crystal, space group, theory, remark, ΔE vs. FCC [meV/atom]
tetragonal silver (Ag), No. 139, SevenNet-l3i5 (machine-learned potential), -, 29.87
hcp copper, No. 194, GGA-PBE, doubtful: it includes the strain energy of another functional's geometry, 7.61
hcp platinum, -, PET-OMat-S (machine-learned potential), -, 57.50
cubic gold (Au), No. 229, r2SCAN meta-GGA, doubtful: it includes the strain energy of another functional's geometry, 25.03
cubic nickel (Ni), No. 229, EAM (force field), -, 67.29
body-centered cubic ruthenium, -, GFN1-xTB (tight binding), -, 537.1
Ir, P63/mmc, GFN1-xTB (tight binding), -, 22.51